1. Pd4Ag5 in C2/m: DFT (r2SCAN) density of states within about 0.4 eV of the Fermi level 0.386 states/eV per atom
2. MgNZr2 in R3m, neutral Mg vacancy defect (v(Mg)), simulation box of 28 atoms: MGGAC density of states within about 0.4 eV of the Fermi level 0.594 states/eV per atom
3. Al6NbTi in C2/m: revTPSS density of states within about 0.4 eV of the Fermi level 0.328 states/eV per atom
4. Si4Y3 in Cmcm, Ga on the Si site (Ga(Si)) (next to 2 Si), on 1 of 16 sublattice sites: hybrid DFT (HSE06) density of states within about 0.4 eV of the Fermi level 0.320 states/eV per atom
5. GaScTa in P4/nmm: HSEsol density of states within about 0.4 eV of the Fermi level 0.367 states/eV per atom
6. CuHfPd in P4/nmm, neutral Pd antisite on the Hf site (Pd(Hf)), simulation box of 24 atoms: hybrid DFT (HSE06) density of states within about 0.4 eV of the Fermi level 0.367 states/eV per atom
7. In5Pt11 in P2/m: SOGGA11 density of states within about 0.4 eV of the Fermi level 0.432 states/eV per atom
8. ScHf2Zn9 in C2/m, Ga substituting for Zn (site 2 of 3), 1 in 27: r²SCAN+SOC density of states within about 0.4 eV of the Fermi level 0.573 states/eV per atom